DFT results

crystal; space group; method; calculated energy band gap [eV]
RbCdGeAs2; P-1; HSE06 hybrid DFT; 1.35
CsSbF6; Fm-3m; GGA-PBE; 5.40